## Mn12O17F7 [P1]
r2SCAN+U results
calculated band gap: 0.00 eV

## AcPdSbH [P3m1]
r²SCAN results
electrons per atom (filled shells, Ac 6d): 2.1
electrons per atom (filled shells, Ac 5f): 0.4
band centre from the Fermi level (filled shells, Ac 5f): -2.78 eV
electrons per atom (filled shells, Pd 4d): 9.2
band centre from the Fermi level (filled shells, Pd 4d): -3.23 eV
electrons per atom (filled shells, Sb 5s): 1.4